First-principles data

[HSE06-D3(BJ) on r²SCAN+rVV10 geometries] monolayer MoS2 supported by a polar CuInP2S6 monolayer, 2×2 on 1×1 cells, the polar layer strained to fit, as the polar layer's dipole switches from away from MoS2 to toward it (remark: not checked against measurements): change in electrostatic potential difference (top vacuum minus bottom vacuum) = 1.011 V
[HSE06-D3(BJ) on r²SCAN+rVV10 geometries] monolayer PtSe2 supported by a polar CuInP2Se6 monolayer, √3×√3 on 1×1 cells, rotated by 30°, the polar layer strained to fit, as the polar layer's dipole switches from away from PtSe2 to toward it (remark: not checked against measurements): change in electrostatic potential difference (top vacuum minus bottom vacuum) = 0.684 V